Calculated properties

We ran r2SCAN molecular dynamics on one impact of a neutral 25 eV Ar atom on NH2- and NH-terminated a-Si3N4 (rearranged structure) (incident along the normal, aimed at a point 0.1 Å from the middle of the widest gap between the top atoms, on a line that passes 1.87 Å from H 2.1 Å below the top and 0.54 Å from N 3.1 Å below the top, slab at 0 K, depths below the host's highest atom, negative above it) (remark: the total energy wasn't well conserved; one trajectory, not a mean; a learned potential made the glass) and found that its slab kinetic energy at 1.2 fs is 0.00 eV, its slab kinetic energy at 7.1 fs is 0.00 eV, its slab kinetic energy at 13 fs is 0.01 eV, its slab kinetic energy at 19.2 fs is 0.39 eV, its slab kinetic energy at 24.8 fs is 3.93 eV and its slab kinetic energy at 27.8 fs is 7.17 eV.
We ran PBEsol on HSE06 geometries on a Cu-on-Ti substitution in anatase TiO2 (charge +1, spin 2, about Cs symmetry, nucleus: Ti with 6 O at 1.84 to 2.28 Å, 3.32 Å from the atom with the most spin) (remark: a lower, rearranged state exists) and found that its local spin population from Voronoi analysis is -0.035 electrons.
When the reaction GeH4(g) + H* → GeH3* + H2(g) (exchange with a surface group; the two bonds swap partners) at a surface Si atom on H/Si(001)-(2×1) with ε∥ = +3.0% (2.51 nm² supercell) is calculated with r2SCAN+rVV10, the d(Ge–Si) at the TS (bond formed) is 3.93 angstrom, the TS distance between the two H atoms that become bonded is 0.79 angstrom, the transition-state interatomic distance of the Ge–H bond broken in the reaction is 2.25 angstrom, the transition-state interatomic distance of the Si–H bond broken in the reaction is 2.48 angstrom and the lower bound on the magnitude of the imaginary frequency at the transition state is 292 cm⁻¹.
We ran ωB97M-V/SMD//B3LYP-D4 with 12 explicit outer waters plus a DLPNO-CCSD(T) correction found without them on the dissociation of [VO2(H3PO4)(H2O)3]⁺ into [VO2(H2PO4)(H2O)3] and H⁺ in aqueous solution (ligand, in any protonation state: phosphate) (remark: the same calculation in ωB97M-V/SMD missed its lab check; the method's mean absolute error on like measurements is 1.9 log units; a species often fell apart among outer waters) and found that its pKa value at 25 °C is -2.9.